Simulation summary

- In2Ga3NAs4 [R3m]: PBEsol cell volume per atom 22.1 Å³ per atom
- PbSi3CGe3 [Amm2], biaxially strained by +1.5% in the (010) plane: PBEsol density of states N(E) averaged over approximately E_F ± 0.2 eV 0.283 states/eV per atom, strain energy per atom 1.820 meV per atom, average in-plane stress (tensile positive) 1.046 GPa
- ordered CsK0.5Rb0.5S [P-4m2]: MACE-MPA-0 (machine-learned potential) (remark: without LO-TO splitting) highest optical phonon frequency at Γ 147 cm^-1
- RbAg2AuS2 (rubidium silver gold sulfide) [C2/m]: MVS electron effective mass 0.47 m₀
- Be3HgS4 (beryllium mercury sulfide) [Cmmm]: PET-OMat-S (machine-learned potential) formation energy from the elements -0.22 eV/atom
- intermetallic TaCo2Cu [P4/mmm]: r2SCAN e-ph resistivity at 300 K (I ∥ ab) 9.899 μΩ cm, c-axis resistivity due to electron-phonon scattering at 300 K 9.868 μΩ cm, total EPC strength λ 0.069, electronic mean free path ℓ at 300 K 37.90 nm
- Li2CdCl2Br2 [Cmmm]: r2SCAN (remark: doubtful) reciprocal of the direction-averaged inverse hole effective mass 0.789 m₀
- SrLa2S2H4 [I4/mmm]: SOGGA (remark: without LO-TO splitting) highest optical phonon frequency at Γ 1022 cm^-1
- Sr3PCl3 [Pm-3m]: GLLB-SC electron effective mass 0.51 m₀
- TaNiGe2 (tantalum nickel germanide) [P4/mmm]: r2SCAN ab-plane ρ × λ 6.170 10⁻¹⁶ Ω m², bulk resistivity × MFP, c direction 20.69 10⁻¹⁶ Ω m²
- ScAlN2 [R-3m], at 10 GPa: r2SCAN lattice parameter a 3.000 angstrom, unit-cell edge length c 14.58 angstrom, density ρ 4.380 g/cc, mean distance to the closest neighbouring atom 2.088 angstrom, shortest center-to-vertex distance in the N coordination polyhedron 2.057 angstrom, maximum distance from N to its first-shell neighbors 2.178 angstrom
- TiGeSi [P4/mmm]: vdW-DF2 calculated band gap E_g 0.00 eV
- MnSi2 (manganese silicide) [I4/mcm]: PBEsol cell volume per atom 12.2 Å³ per atom
- Ga2TaAsO8 [Cmmm], biaxially strained by -3.6% in the (010) plane, cell otherwise fixed: r2SCAN lowest ω_opt(Γ) (< 0 if imaginary) -101.7 cm^-1, average ε_∞ 4.287, orientationally averaged refractive index in the long-wavelength limit 2.071
- Cd2Sc3InO8 (cadmium scandium indium oxide) [R-3m]: PBEsol static dielectric constant 15.0
- Zn5S3Se2 [R3m]: r2SCAN lowest ω_opt(Γ) (< 0 if imaginary) 43.37 cm^-1, mean κ_lat (T = 300 K) 13.75 W/(m·K), phonon thermal conductivity perpendicular to the c-axis at 300 K 14.95 W/(m·K), average κ_L at 300 K (isotopically pure) 14.37 W/(m·K)